CH3C(N)NCH(CH)CH2* fragmentation step giving CH3C(N)N* + CH2CHCH* on a CoAl(110) slab with an Al/Co mixed termination / harmonic transition-state theory on rev-vdW-DF2 (remark: this method missed its lab check on barriers) / log10(k_f/s⁻¹) at 200 °C: 7.1 / log10(k_f/s⁻¹) at 300 °C: 8.2 / log10(k_f/s⁻¹) at 400 °C: 9.0 / log10 of the reverse rate constant in s⁻¹ at 300 °C, per site at unit coverages: 3.7
O at the Σ11 [1-10] symmetric tilt grain boundary with (113) boundary plane in fcc Ir, substituting for Ir, 8.16 solute atoms per nm² / PBEsol+SOC + Landauer transport (remark: the same calculation in r2SCAN missed its lab check on pure metals' clean boundaries; the solute changed the boundary's structure) / segregation-induced change in GB specific resistance: 0.514 fΩ m² / AR: 0.845 fΩ m² / average reflection probability R: 62.1 % / Landauer conductance per unit area: 0.7348 ×10¹⁵ S/m²
free-standing θ-Al2O3(001) slab (C2/m) with 6 cation layers, indexed on a 11.8 × 2.9 × 5.6 Å cell, 2×1 cell, with 5 H2O taken up on each face per 34 Å² cell / r²SCAN on r²SCAN+rVV10 geometries (remark: the same calculation in r2SCAN+rVV10 missed its lab check) / γ_surf (mean of both faces, relative to the crystal and free H2O at 0 K): -1.13 J m⁻² / total-energy change on adsorption per H2O added to the pristine slab (negative if stabilizing): -1.550 eV
aluminum (110) surface, bare before adsorption, with 1.1 × 10¹⁴ F atoms/cm² adsorbed, reaction HF(g) → F(surface) + 1/2 H2(g), 0.90 nm² cell / r²SCAN+rVV10 (remark: this method missed its lab check) / ΔE_r averaged over coverage from 0 to this value: -1.75 eV